DFT results

| crystal | symmetry | theory | result |
|---|---|---|---|
| Ti3TaCo2 | P4/mmm | r2SCAN + spin-orbit coupling | theoretical limit of the magnetic energy product (BH)_max 9 kJ/m³ |
| CsGeH | P21/m | r2SCAN+rVV10 shifted to the HSE06 gap | direct-transition absorption coefficient α(589 nm) 19 per μm |